Calculated properties

Mg-Ti co-doped wurtzite AlN with 8.33% Mg and 8.33% Ti on the cation sites, (0001) thin film under -1% biaxial strain, one quasirandom Al40Mg4Ti4N48 supercell by r2SCAN (remark: not checked against measurements) => c-axis longitudinal speed of sound under open-circuit conditions 10.47 km s⁻¹
wurtzite-type AlN with scandium substituted on 16.7% of the cation sites, (0001) thin film under -2% biaxial strain, one quasirandom Al40Sc8N48 supercell by r2SCAN+rVV10 (remark: not checked against measurements) => c-axis longitudinal speed of sound under open-circuit conditions 10.35 km s⁻¹
wurtzite-type AlN with yttrium substituted on 33.3% of the cation sites, zero external stress, random alloy modelled by one Al32Y16N48 SQS by PBEsol => c-axis longitudinal speed of sound under open-circuit conditions 7.77 km s⁻¹
wurtzite-type Al0.67Sc0.33N with lanthanum substituted on 8.33% of the cation sites, (0001) thin film under +3% biaxial strain, one quasirandom Al28Sc16La4N48 supercell by LDA (remark: not checked against measurements) => c-axis longitudinal speed of sound under open-circuit conditions 7.67 km s⁻¹
wurtzite ZnO with Na on 25% of the cation sites and Ga on 25% of the cation sites, stress-free, one quasi-random Zn24Na12Ga12O48 cell by r2SCAN (remark: not checked against measurements; the gap is narrow, which makes responses unsure) => c-axis longitudinal speed of sound under open-circuit conditions 5.94 km s⁻¹
wurtzite-type ZnO with magnesium substituted on 50% of the cation sites, (0001) thin film under +1% biaxial strain, one quasirandom Zn24Mg24O48 supercell by PBEsol (remark: not checked against measurements) => c-axis longitudinal speed of sound under open-circuit conditions 6.65 km s⁻¹
wurtzite-type AlN with gadolinium substituted on 16.7% of the cation sites, (0001) thin film under -1% biaxial strain, one quasirandom Al40Gd8N48 supercell by r2SCAN (remark: not checked against measurements) => c-axis longitudinal speed of sound under open-circuit conditions 8.59 km s⁻¹
wurtzite-type AlN with gadolinium substituted on 8.33% of the cation sites, (0001) thin film under +3% biaxial strain, one quasirandom Al44Gd4N48 supercell by LDA (remark: not checked against measurements) => c-axis longitudinal speed of sound under open-circuit conditions 8.90 km s⁻¹
wurtzite-type Ga0.75Sc0.25N with lanthanum substituted on 8.33% of the cation sites, zero external stress, random alloy modelled by one Ga32Sc12La4N48 SQS by r2SCAN (remark: not checked against measurements) => c-axis longitudinal speed of sound under open-circuit conditions 6.76 km s⁻¹
wurtzite Zn0.67Mg0.33O with 4.17% Na on the cation sublattice compensated by V_O on 2.08% of O sites, zero external stress, random alloy modelled by one Zn30Mg16Na2O47 SQS by r2SCAN+rVV10 (remark: not checked against measurements) => c-axis longitudinal speed of sound under open-circuit conditions 6.61 km s⁻¹
wurtzite AlN with La on 8.33% of the cation sites, (0001) film at +1% biaxial strain, one quasi-random Al44La4N48 cell by r2SCAN+rVV10 (remark: not checked against measurements) => c-axis longitudinal speed of sound under open-circuit conditions 9.63 km s⁻¹
wurtzite ZnO with Cd on 25% of the cation sites, (0001) film at +3% biaxial strain, one quasi-random Zn36Cd12O48 cell by r2SCAN (remark: not checked against measurements) => c-axis longitudinal speed of sound under open-circuit conditions 5.28 km s⁻¹
Zn-Hf co-doped wurtzite AlN with 8.33% Zn and 8.33% Hf on the cation sites, (0001) thin film under -3% biaxial strain, one quasirandom Al40Zn4Hf4N48 supercell by r2SCAN (remark: not checked against measurements) => c-axis longitudinal speed of sound under open-circuit conditions 9.59 km s⁻¹
wurtzite AlN with Ca on 16.7% of the cation sites and Ti on 16.7% of the cation sites, stress-free, one quasi-random Al32Ca8Ti8N48 cell by HSE06 => c-axis longitudinal speed of sound under open-circuit conditions 8.76 km s⁻¹
wurtzite Al0.75Sc0.25N with La on 16.7% of the cation sites, (0001) film at +2% biaxial strain, one quasi-random Al28Sc12La8N48 cell by r2SCAN+rVV10 (remark: not checked against measurements) => c-axis longitudinal speed of sound under open-circuit conditions 7.43 km s⁻¹
wz-Al0.75Sc0.25N with Si and compensating vacancies on 6.25% and 2.08% of the cation lattice sites, respectively, (0001) thin film under -1% biaxial strain, one quasirandom Al32Sc12Si3N48 supercell by r2SCAN (remark: not checked against measurements) => c-axis longitudinal speed of sound under open-circuit conditions 9.44 km s⁻¹
wurtzite-type Al0.75Sc0.25N with gallium substituted on 8.33% of the cation sites, (0001) thin film under +3% biaxial strain, one quasirandom Al32Sc12Ga4N48 supercell by r2SCAN+rVV10 (remark: not checked against measurements) => c-axis longitudinal speed of sound under open-circuit conditions 8.59 km s⁻¹
Be-Zr co-doped wurtzite AlN with 4.17% Be and 4.17% Zr on the cation sites, zero external stress, random alloy modelled by one Al44Be2Zr2N48 SQS by LDA => c-axis longitudinal speed of sound under open-circuit conditions 10.39 km s⁻¹
wurtzite polymorph of Al0.75Sc0.25N with 2.08 vacancies per 100 cation sites charge-balanced by 2.08 vacancies per 100 N sites, zero external stress, random alloy modelled by one Al35Sc12N47 SQS by HSE06 => c-axis longitudinal speed of sound under open-circuit conditions 8.90 km s⁻¹
Mg-Si co-doped wurtzite AlN with 8.33% Mg and 8.33% Si on the cation sites, (0001) thin film under +1% biaxial strain, one quasirandom Al40Mg4Si4N48 supercell by PBEsol (remark: not checked against measurements) => c-axis longitudinal speed of sound under open-circuit conditions 10.34 km s⁻¹
wz-ZnO with Hf and compensating vacancies on 4.17% and 4.17% of the cation lattice sites, respectively, zero external stress, random alloy modelled by one Zn44Hf2O48 SQS by r2SCAN (remark: not checked against measurements) => c-axis longitudinal speed of sound under open-circuit conditions 5.38 km s⁻¹
w-AlN with 33.3% Sc on the cation sublattice, ordered as complete columns parallel to c, Al32Sc16N48 supercell, cell shape and volume relaxed to zero stress by r2SCAN => c-axis longitudinal speed of sound under open-circuit conditions 9.08 km s⁻¹
wurtzite-type Al0.75Sc0.25N with gallium substituted on 16.7% of the cation sites, (0001) thin film under -1% biaxial strain, one quasirandom Al28Sc12Ga8N48 supercell by LDA (remark: not checked against measurements) => c-axis longitudinal speed of sound under open-circuit conditions 8.81 km s⁻¹
wurtzite-type AlN with indium substituted on 33.3% of the cation sites, (0001) thin film under +1% biaxial strain, one quasirandom Al32In16N48 supercell by r2SCAN+rVV10 (remark: not checked against measurements) => c-axis longitudinal speed of sound under open-circuit conditions 8.30 km s⁻¹
wurtzite-type Al0.67Sc0.33N with gallium substituted on 16.7% of the cation sites, (0001) thin film under -3% biaxial strain, one quasirandom Al24Sc16Ga8N48 supercell by LDA (remark: not checked against measurements) => c-axis longitudinal speed of sound under open-circuit conditions 8.75 km s⁻¹
wurtzite-type AlN with boron substituted on 16.7% of the cation sites, (0001) thin film under -3% biaxial strain, one quasirandom Al40B8N48 supercell by PBEsol (remark: not checked against measurements; linear only in small strains) => c-axis longitudinal speed of sound under open-circuit conditions 9.99 km s⁻¹
Mg-Hf co-doped wurtzite GaN with 8.33% Mg and 8.33% Hf on the cation sites, (0001) thin film under +2% biaxial strain, one quasirandom Ga40Mg4Hf4N48 supercell by r2SCAN (remark: not checked against measurements) => c-axis longitudinal speed of sound under open-circuit conditions 7.06 km s⁻¹
wurtzite GaN with Be on 4.17% of the cation sites and Sn on 4.17% of the cation sites, stress-free, one quasi-random Ga44Be2Sn2N48 cell by HSE06 (remark: not checked against measurements) => c-axis longitudinal speed of sound under open-circuit conditions 8.10 km s⁻¹
wurtzite AlN with Mg on 16.7% of the cation sites and Si on 16.7% of the cation sites, (0001) film at -1% biaxial strain, one quasi-random Al32Mg8Si8N48 cell by r2SCAN (remark: not checked against measurements) => c-axis longitudinal speed of sound under open-circuit conditions 10.95 km s⁻¹
Zn-Ti co-doped wurtzite AlN with 16.7% Zn and 16.7% Ti on the cation sites, zero external stress, random alloy modelled by one Al32Zn8Ti8N48 SQS by r2SCAN+rVV10 => c-axis longitudinal speed of sound under open-circuit conditions 9.11 km s⁻¹
wurtzite AlN with Mg on 16.7% of the cation sites and Zr on 16.7% of the cation sites, (0001) film at -1% biaxial strain, one quasi-random Al32Mg8Zr8N48 cell by LDA (remark: not checked against measurements) => c-axis longitudinal speed of sound under open-circuit conditions 8.69 km s⁻¹
wz-Al0.67Sc0.33N with Ti and compensating vacancies on 12.5% and 4.17% of the cation lattice sites, respectively, zero external stress, random alloy modelled by one Al24Sc16Ti6N48 SQS by r2SCAN+rVV10 => c-axis longitudinal speed of sound under open-circuit conditions 7.83 km s⁻¹